Crystal & Space group & System & Functional & Computed smallest direct gap [eV] \\
\hline
triclinic C$_{20}$H$_{20}$S$_{2}$ & P$\bar{1}$ & at 0.5 GPa & evGW0@r2SCAN & 4.670 \\